DFT results

rev-vdW-DF2 gives a neutral In vacancy (next to 12 Rh) in Rh7In3 (P-1) (30-atom cell) an average DOS within approximately ±0.4 eV of the Fermi level of 1.191 states/eV per atom.
r²SCAN+D3(BJ) gives V_{Ru}[0] (next to 8 Hf) in orthorhombic ordered Hf0.75Zr0.25Ru (Pmmm) (32-atom cell) an average DOS within approximately ±0.4 eV of the Fermi level of 0.278 states/eV per atom.
PBEsol gives rhombohedral HfCoNiSi3 (R3m) an average DOS within approximately ±0.4 eV of the Fermi level of 0.392 states/eV per atom.
vdW-DF-cx predicts that tetragonal La2Ir4CuSi3 (P-4m2) has an average DOS within approximately ±0.4 eV of the Fermi level of 0.511 states/eV per atom.
HSE06 gives monoclinic Ta5WCN5 (Pm) an average DOS within approximately ±0.4 eV of the Fermi level of 0.110 states/eV per atom.
HSE06 predicts that MgPtIn (F-43m) has an average DOS within approximately ±0.4 eV of the Fermi level of 0.374 states/eV per atom.
N12 predicts that Hf4ZnInN2 (P-6m2) has an average DOS within approximately ±0.4 eV of the Fermi level of 0.337 states/eV per atom.
HSE06 predicts that Cd_{Zn} in monoclinic SrIrZnO5 (C2/c) (1 in 4) has an average DOS within approximately ±0.4 eV of the Fermi level of 0.005 states/eV per atom, a total spin moment per cell of 12 Bohr magnetons and a largest atomic spin magnetic moment of 1.368 Bohr magnetons.
HSEsol+SOC predicts that monoclinic CaLaIrZn (C2) has an average DOS within approximately ±0.4 eV of the Fermi level of 0.532 states/eV per atom.
optPBE-vdW gives Si_{Al} (next to 6 Al and 4 Ni) in monoclinic CaNi5Al7 (C2) (1 in 14) an average DOS within approximately ±0.4 eV of the Fermi level of 0.460 states/eV per atom.
PBEsol predicts that Pt substituting for Hf (4-fold site) in Hf3Si2 (P4/mbm) (1 in 24) has an average DOS within approximately ±0.4 eV of the Fermi level of 0.628 states/eV per atom.
LDA predicts that B2 iron monosilicide has an average DOS within approximately ±0.4 eV of the Fermi level of 0.495 states/eV per atom.
HSE06 predicts that V_{O}[0] (site 2 of 3) in orthorhombic NbTi3O8 (Immm) (36-atom cell) (remark: doubtful: the run may have ended in a false, metastable or unconverged electronic or spin state) has an average DOS within approximately ±0.4 eV of the Fermi level of 0.324 states/eV per atom.
HSE06 predicts that Pt substituting for Ni (next to 10 Ni and 2 Rh) in RhNi7 (Fm-3m) (1 in 28) (remark: doubtful: the cells may be in different spin or electronic states, so their differences needn't come from the stated change) has an average DOS within approximately ±0.4 eV of the Fermi level of 0.337 states/eV per atom, a spin polarisation near the Fermi level of -23.23 %, a total spin moment per cell of 27.12 Bohr magnetons and a largest atomic spin magnetic moment of 1.081 Bohr magnetons.
HSE12s predicts that Ir5Rh4Co (P4/mmm) has an average DOS within approximately ±0.4 eV of the Fermi level of 0.718 states/eV per atom, a spin polarisation near the Fermi level of -1.83 % and a largest atomic spin magnetic moment of 2.548 Bohr magnetons.
AM05 predicts that orthorhombic SnSi3CGe3 (Amm2) has an average DOS within approximately ±0.4 eV of the Fermi level of 0.264 states/eV per atom.
r²SCAN gives V_{La}[0] in tetragonal La2GaSb4 (P-4m2) (28-atom cell) an average DOS within approximately ±0.4 eV of the Fermi level of 0.239 states/eV per atom.
HSE06 gives Ru substituting for Ir in V6IrAl (Pm-3) (1 in 4) an average DOS within approximately ±0.4 eV of the Fermi level of 0.611 states/eV per atom.
PBEsol gives Mo_{Mn} in tetragonal TiW2Mn (P4/nmm) (25% Mo) an average DOS within approximately ±0.4 eV of the Fermi level of 0.639 states/eV per atom.
HSE06 gives tetragonal TiMoN (P4/nmm) an average DOS within approximately ±0.4 eV of the Fermi level of 0.409 states/eV per atom.
MS-B86bl predicts that Hf4SiC2 (P21/m) has an average DOS within approximately ±0.4 eV of the Fermi level of 0.390 states/eV per atom.
rVV10 gives tetragonal TaRuPt2 (P4/mmm) an average DOS within approximately ±0.4 eV of the Fermi level of 0.532 states/eV per atom.
r²SCAN gives V_{Co}[0] in rhombohedral RhCo2Al4 (R-3m) (28-atom cell) an average DOS within approximately ±0.4 eV of the Fermi level of 0.474 states/eV per atom.
HSEsol predicts that Cl substituting for C in Nb8CN4 (P4/mmm) (1 in 4) has an average DOS within approximately ±0.4 eV of the Fermi level of 0.471 states/eV per atom.